gas-phase ion-pair formation e⁻ + SbMe2(NEt2) → SbMe2⁻ + NEt2⁺ (rearranged) + e⁻; B2GP-PLYP-D3(BJ)//ωB97X-D3(BJ) (remark: not checked against measurements); thermochemical threshold energy at 0 K: 6.49 eV
Y$_{2}$Si$_{2}$O$_{7}$ in non-crystalline form, one Ar atom, at one cell's bottleneck, in a ring of 2 Y, 3 Si and 5 O atoms, centred 1.68 Å from the nearest atom of the undisturbed glass, closest contact Ar to O 2.43 Å; r2SCAN+rVV10 (remark: a learned potential made the glass); length of the hop over the barrier: 3.8 Å; largest net move of an atom of the glass in the hop over the barrier: 0.6 Å; barrier of that single hop from its shallower side (at coarser settings): 1.29 eV; barrier of that single hop from its deeper side (at coarser settings): 2.25 eV
Mo$_{2}$C [Pbcn, #60], Sc diffusing by the vacancy mechanism, Mo-site substitution plus Mo vacancy, a < c < b cell convention; optB86b-vdW on r2SCAN geometries (remark: not checked against measurements); solute-vacancy binding energy (positive if they attract): 0.15 eV
CdSe:I (wurtzite, P6₃mc) with I replacing 2.78% of the Se atoms (4.9×10²⁰ cm⁻³), neutral dopant repeated periodically, cell clamped at the dopant-free r2SCAN+rVV10 lattice, SO coupling ignored; r²SCAN (remark: not checked against measurements); dopant scattering potential for electrons (rms matrix element times cell volume, between states 0.45 Å⁻¹ apart and 0.98 eV from the band edge): 4 eV Å³
reaction Pt(CH3)2(CO)2* → Pt(CH2)(CH3)(CO)2* + H* on Si-terminated PtSi(011) (axes b < a < c) precovered with 2.5 H per nm², 1.58 nm² surface supercell; RPBE//rev-vdW-DF2; energy of the transition state relative to the gas-phase reactant: 1.31 eV; energy of the transition state less that on the clean surface, both relative to the gas: 0.69 eV
diamond cubic Si, Be substitutional ($\mathrm{Be_{Si}}$), charge -1, spin 1/2, about Cs symmetry, nucleus: Si with 4 Si at 2.36 to 2.37 Å, 5.8 Å from the atom with the most spin; r2SCAN on HSE06 geometries (remark: probably depends on the cell's size; the isotropic part lacks core polarization); isotropic ²⁹Si hyperfine coupling a: -10.7 MHz; axial ²⁹Si hyperfine coupling b (A∥ = a + 2b): -3.89 MHz
amorphous In-Zn oxide (In:Zn = 1:5), O atom (bonded to 1 In and 4 Zn at 2.04 to 2.44 Å), defect-free, quenched sample 3; HSE06 on r2SCAN geometries (remark: such values missed their lab check; a learned potential made the glass); quadrupole coupling C_Q of ¹⁷O: -4.17 MHz
β-Si3N4(0001) with 6.0 NH2 and 6.0 NH per nm², etch step (*N)2GeF2 + HF(g) + H2O(g) → (*N)GeF3···*NH + H2O(g) (HF adding across the Ge-N back bond, with H2O as the proton's relay; once the site has reacted with 1 HF; Ge in place of the reacting Si atom; the site also has a dative bond to *NH2), 1.50 nm² cell; transition-state theory on RPBE//r2SCAN+rVV10 (remark: r2SCAN+rVV10 missed its lab check on barriers; a higher saddle may lie on the way); log10 of the rate constant of crossing the barrier in s⁻¹ (from the adsorbed state, 25 °C): -6.2; log10 of the rate constant of crossing the barrier in s⁻¹ (from the adsorbed state, 250 °C): 1.9; log10 of the rate constant of crossing the barrier in s⁻¹ (from the adsorbed state, 600 °C): 6.2
diamond-cubic Ge [Fd-3m, #227], B–vacancy pair ($\mathrm{B_{Ge}}$–$\mathrm{V_{Ge}}$), spin-polarized, total moment 1 μB at charge state -2 and 0 μB at charge state -3; r²SCAN (remark: the pair isn't bound at some charges; less sure for a partly filled level; depends on the cell's size; one charge would lose its carrier to a band); mass-weighted displacement ΔQ between the charge states (-2/-3): 1.41 amu^½ Å; largest displacement of an atom between the charge states (-2/-3): 0.06 Å
gas-phase protolysis TaH2Cp2Cl + HCl → TaHCp2Cl2 + H2; r2SCAN-D4//ωB97X-D3(BJ) (remark: the same calculation in ωB97M-V missed its lab check on transition metals' reaction enthalpies); reaction enthalpy at 298 K: -81.9 kJ/mol
HCHO* → HCO* + H* on D0₂₃-ZrAl$_{3}$(110), Al-terminated; r2SCAN+rVV10//rev-vdW-DF2 (remark: not checked against measurements); reaction energy (each species adsorbed separately): 0.40 eV
diffusion of rhenium in bulk rhodium; RPBE (remark: the same calculation in r2SCAN missed its lab check; not relaxed in its magnetic state); migration barrier of the pair of substitutional Re and a vacancy on Rh sites: 2.55 eV
beta-Ga$_{2}$O$_{3}$, C atom occupying an O lattice site ($\mathrm{C_{O}}$), threefold O site bonded to two tetrahedral Ga, defect charge -1, 1 unpaired electron, 1×10²⁰ cm⁻³ defects, no phonon scattering by free carriers; PBEsol (partly with r2SCAN force constants) + T-matrix and Boltzmann transport (remark: the same calculation in r2SCAN missed its lab check on dopants that give free carriers; leaves out scattering by the defect's spin or reorientation; the longest shear waves are probably too slow); mean phonon-defect scattering rate from the mass change alone (1 THz): 0.00027 ns⁻¹
amorphous Ga-Zn oxide (Ga:Zn = 1:2), Zn atom (bonded to 4 O; 3.85 Å from the defect) at an O vacancy with one H 3.9 Å away (charge -1; as H on metal; the missing O was bonded to 4 Zn; the metals nearest to the vacant site are Zn at 1.6 Å, Zn at 1.8 Å, Zn at 1.9 Å, Zn at 2.1 Å and Zn at 2.9 Å); HSE06 on r2SCAN geometries (remark: such values missed their lab check; a learned potential made the glass; it may ionize in a larger cell; metals trap two of the electrons, and in HSE06 such forms are almost never as stable as charge +1); quadrupole coupling C_Q of ⁶⁷Zn: 31.5 MHz
the gas-phase abstraction Mo((CH3)3CN)2(N(CH3)2)2 + H → Mo((CH3)3CN)2(CH3NCH2)(N(CH3)2) + H2; transition-state theory with Eckart tunneling on PBE0-D3(BJ)//ωB97X-D3(BJ) (remark: not checked against measurements); log10 of the rate constant in cm³ molecule⁻¹ s⁻¹ (100 °C, high-pressure limit): -11.1; log10 of the rate constant in cm³ molecule⁻¹ s⁻¹ (200 °C, high-pressure limit): -11.0; log10 of the rate constant in cm³ molecule⁻¹ s⁻¹ (300 °C, high-pressure limit): -10.9; log10 of the rate constant in cm³ molecule⁻¹ s⁻¹ (400 °C, high-pressure limit): -10.9
the gas-phase reaction MoCp2 + Si(OH)(NH2)3 → MoH(OSi(NH2)3)Cp2, second reactant: a molecular model of a silanol on nitride; surface modeled: silicon nitride; transition-state theory with Eckart tunneling on PBE0-D3(BJ)//ωB97X-D3(BJ) (remark: not checked against measurements; needs a change of spin, so may be far slower; another path, which needs no crossing of spins, may set the rate); log10 of the rate constant in cm³ molecule⁻¹ s⁻¹ (100 °C, singlet path, high-pressure limit): -21.2; log10 of the rate constant in cm³ molecule⁻¹ s⁻¹ (200 °C, singlet path, high-pressure limit): -20.2; log10 of the rate constant in cm³ molecule⁻¹ s⁻¹ (300 °C, singlet path, high-pressure limit): -19.6; log10 of the rate constant in cm³ molecule⁻¹ s⁻¹ (400 °C, singlet path, high-pressure limit): -19.1
MgZnSe2 [P-4m2], interstitial As, an ordered alloy; DD-RSH-CAM (remark: a lower state may be missing; this method missed its lab check); lowest stable charge: -1 e
NH$_{2}$NH adsorbed on the Ir(111) surface precovered with 7.8 × 10^14 CO/cm², 1.03 nm² surface supercell; rev-vdW-DF2 (remark: the layer rearranges into a higher form than its reference, and a lower one may exist); net Bader charge on the adsorbate: -0.08 e; work function change on adsorption: -0.59 eV; highest harmonic wavenumber of the adsorbate: 3343 cm-1
Ca on Ga's site with added H near the interface of Al2O3 on GaN(0001), depth 3.3 Å in the GaN, Ga-polar (0001) face against Al$_{2}$O$_{3}$, interface 1; HSE (remark: one site in one model); net spin moment (charge state +1): 1 μB; largest Hirshfeld spin of one atom, on N (charge state +1): 0.56 μB
wurtzite AlN [P63mc], Ge on Al's site next to a vacancy of N, net spin 0 μB at charge +2 and 1 μB at charge +1; r²SCAN; mass-weighted displacement ΔQ between the charge states (+2/+1): 2.64 amu^½ Å; largest displacement of an atom between the charge states (+2/+1): 0.35 Å
near-interface C dangling bond with three Si back-bonds at Al$_{2}$O$_{3}$/4H-SiC(0001), 0.9 Å into the 4H-SiC from interface 2, the C face, (000-1), of 4H-SiC against Al2O3, total charge 0, reaction: C-H → bare C + H on a nearby anion; HSE06 + transition-state theory with a kT/h prefactor (remark: one path at one site in one model; a higher saddle may be missing; this method missed its lab check); log10 of the zero-point-corrected forward rate per second (at 125 °C): -36.6; log10 of the zero-point-corrected forward rate per second (at 400 °C): -16.1; log10 of the zero-point-corrected reverse rate per second (at 125 °C): 2.4; log10 of the zero-point-corrected reverse rate per second (at 400 °C): 6.9
amorphous In-Ga mixed oxide with a molar In-to-Ga ratio of 1:5, O atom (bonded to 3 Ga; 3.23 Å from the defect) at an O vacancy (charge +2; the missing O was bonded to 3 Ga; nearest metals Ga at 2.1 Å, Ga at 2.5 Å, Ga at 2.8 Å, Ga at 3.1 Å and Ga at 3.2 Å); r²SCAN (remark: such values missed their lab check; a learned potential made the glass); quadrupole coupling C_Q of ¹⁷O: 5.01 MHz; field-gradient asymmetry η: 0.38
AlTi [P4/mmm, #123], L1₀ structure, shear on the (001) plane in the [100] direction, all other stress components relaxed; r²SCAN (remark: run without spin, though a magnetic state lies lower at the highest stress; past the first instability in r2SCAN); shortest Ti-Al distance (among the unstrained crystal's neighbours, at the highest stress): 2.7 Å; longest Ti-Al distance (among the unstrained crystal's neighbours, at the highest stress): 3.29 Å; shortest Ti-Ti distance (among the unstrained crystal's neighbours, at the highest stress): 2.77 Å; longest Ti-Ti distance (among the unstrained crystal's neighbours, at the highest stress): 2.77 Å; shortest Al-Al distance (among the unstrained crystal's neighbours, at the highest stress): 2.77 Å; longest Al-Al distance (among the unstrained crystal's neighbours, at the highest stress): 2.77 Å
amorphous InGaZnO$_{4}$ generated with a cooling rate of 3 K/ps, O atom (neighbours Ga at 1.79 Å (which has 3 O), In at 2.08 Å (5 O), In at 2.13 Å (6 O); 3.31 Å from the defect) at an O vacancy holding one H (charge 0; as H on metal; the missing O was bonded to 1 In, 1 Ga and 2 Zn; nearest metals Ga at 2.0 Å, In at 2.1 Å, Zn at 2.1 Å, Ga at 2.9 Å and Zn at 3.3 Å); r²SCAN (remark: a learned potential made the glass; this form is never the stable one in HSE06); net s spin on the atom (in its PAW sphere): 0.004 electrons; net p spin on the atom (in its PAW sphere): 0.049 electrons
W((CH$_{3}$)$_{3}$CN)2(N(CH$_{3}$)$_{2}$)2/Si$_{2}$H$_{6}$ thermal ALD process for WSi$_{2}$ on the Si-terminated (112) surface of tetragonal WSi$_{2}$, doses: 10 Pa for 2 s then 100 Pa for 10 s, with 5 s purges; a mean-field microkinetic model on r2SCAN+rVV10//rev-vdW-DF2 (worse than guessing on published processes) (remark: this model missed its lab check; growth from the precursor alone may be false; the model has no sink for the precursor's carbon, so any that stays limits growth; saturation is unsure, as dense layers rebuild the surface; no growth of WSi2, with solid Si3N4 favoured; that may be false, as this functional puts deposition too far uphill; not yet steady); net Si growth per cycle (300 °C): 0.032 atoms/nm²; net W growth per cycle (300 °C): 0.016 atoms/nm²
Hf–O bond cleavage in Hf(OH)$_{3}$-OHf(OH)$_{3}$ (a cluster model of HfO$_{2}$) by H$_{3}$PO$_{4}$ in aqueous solution, plus 2 explicit H2O, etchant conc. 1 M, route beginning with attachment of the incoming group to the metal; ωB97M-V/SMD//B3LYP-D4 (remark: this method missed its lab check; includes the metal's uptake of water; the metal may hold too few waters; forms with a further bridge, which can be much lower, were left out); Gibbs energy of the reactant complex relative to the separated reactants (25 °C): -77.7 kJ/mol; Gibbs energy of the first transition state relative to the separated reactants (Hf-O forms, 25 °C): -68.0 kJ/mol; Gibbs energy of the first intermediate relative to the separated reactants (with the bond whole and a new group other than water on the metal, 25 °C): -81.9 kJ/mol; Gibbs energy of the second intermediate relative to the separated reactants (with the bond whole and a new group other than water on the metal, 25 °C): -131.5 kJ/mol; Gibbs energy of the third transition state relative to the separated reactants (H transfer, 25 °C): -116.0 kJ/mol; Gibbs energy of the third intermediate relative to the separated reactants (with the bond whole and a new group other than water on the metal, 25 °C): -132.2 kJ/mol
Fe_6 on clean rutile TiO$_{2}$(110), lowest-energy flat-lying configuration; r2SCAN+rVV10 (remark: depends on the slab's thickness; the flat form isn't level); shortest Fe-Fe distance within the cluster: 2.27 Å; shortest distance to a surface O atom: 1.84 Å; net Bader charge on the cluster: 2.30 e; net Hirshfeld spin moment on the cluster: 18.3 μB; adhesion energy against the free cluster frozen in this shape (positive if bound): 8.80 eV
amorphous In-Zn mixed oxide with a molar In-to-Zn ratio of 1:3, Zn atom (bonded to 4 O; 3.96 Å from the defect) at an O vacancy (charge 0; the missing O was bonded to 3 In and 1 Zn; nearest metals In at 1.8 Å, In at 2.0 Å, Zn at 2.5 Å, In at 2.7 Å and In at 3.5 Å); HSE06 on r2SCAN geometries (remark: such values missed their lab check; a learned potential made the glass; it may ionize in a larger cell; the sign means little, as η is near 1); quadrupole coupling C_Q of ⁶⁷Zn: 23.4 MHz
bare Ta(110), surface Ta atom (bonded to 10 Ta, and to Cl and Ti of the adsorbate; 0.1 Å above the adsorbate-free surface's top heavy atom; one of 2 alike) beside the adsorbed product of the step TiCl3* → TiCl2* + Cl* (earlier: TiCl4 dissociates at its bond to Cl), coverage 0.81 per nm²; RPBE ΔSCF on r2SCAN+rVV10 geometries (remark: its lab check passed, but had no case like this; may be in another magnetic state; the product may have lower forms); core-level Ta 4f7/2 binding energy (from the Fermi level, calibrated to one measured line): 22.06 eV; core-level Ta 4f7/2 binding-energy shift (relative to the substrate's own line): 0.50 eV
amorphous In-Zn mixed oxide with a molar In-to-Zn ratio of 5:1, In atom (bonded to 5 O; 3.67 Å from the defect) at an O vacancy (charge +2; the missing O was bonded to 1 In and 2 Zn; nearest metals Zn at 2.0 Å, Zn at 2.1 Å, In at 2.3 Å, Zn at 3.2 Å and In at 3.6 Å); r²SCAN (remark: not checked against measurements; a learned potential made the glass; without the cell's charged background, about 0.2 eV higher per unit of positive charge; with the core hole its sign may differ); initial-state In 1s binding-energy shift (relative to its element's mean in the defect-free film): 0.22 eV; initial-state In 1s binding-energy shift (relative to the same atom without the defect): -0.01 eV
gas-phase dissociative electron attachment e⁻ + SbCl3(OMe2) → SbCl2(OMe2)⁻ (as loosely held pieces) + Cl; CCSD(T)//ωB97X-D3(BJ) (remark: not checked against measurements; a ground state's spin is unsure); thermochemical threshold energy at 0 K: 1.55 eV
BP [F-43m, #216], interstitial Cu atom at a coherent twin interface on the (111) plane, rotation twin, charge state +1, relative to its most stable bulk site on the lower-energy side of the polar boundary; r2SCAN (VASP) (remark: not checked against measurements; uncertain by about 0.005 eV from the potential step across the fault); site energy (0.4 Å from the fault's middle towards the anion face, beside 3 B): 0.134 eV; site energy (2.3 Å from the fault's middle towards the cation face, beside 4 B): 0.037 eV; site energy (2.3 Å from the fault's middle towards the anion face, beside 4 P and 6 B): 0.835 eV; site energy (3.0 Å from the fault's middle towards the cation face, beside 4 P and 6 B): 0.840 eV; site energy (3.0 Å from the fault's middle towards the anion face, beside 4 B): -0.001 eV; site energy (4.9 Å from the fault's middle towards the cation face, beside 4 B): 0.049 eV